Simulation summary

formula, symmetry, theory, remark, result
Ag1 Cr4 Ni1 Se8, "F-43m, cubic", PBEsol, doubtful, lattice constant a 10.29 angstrom; crystallographic density Dx 6.128 g/cm3; average nearest-neighbour interatomic distance 2.413 angstrom
GeSi10C, P3m1, r2SCAN, -, lattice constant a 3.751 angstrom; c-axis lattice parameter 18.45 angstrom; crystallographic density Dx 2.699 g/cm3; average nearest-neighbour interatomic distance 2.247 angstrom